{"formula": "methylated amorphous SiO2 (a model of SiOCH), with 2.8 Si-CH3 and 1.4 OH per nm², carrying the product of O-H* + Ru(dmbd)(CO)3 → O-Ru(CO)3(dmbd·H)*", "case": "reaction Ru(CO)3(dmbd·H)* + H2 → Ru(CO)2(dmbd·H)(H2)* + CO, 1.45 nm² supercell", "xc": "optB88-vdW//r2SCAN+rVV10", "remark": "not checked against measurements; one patch of a glass that a learned potential made; the slab may have a lower form", "E(adsorbed products) − E(separated reactants) [eV]": 0.89, "reaction energy from the separated reactants to the separated products [eV]": 1.12, "product desorption energy [eV]": 0.22}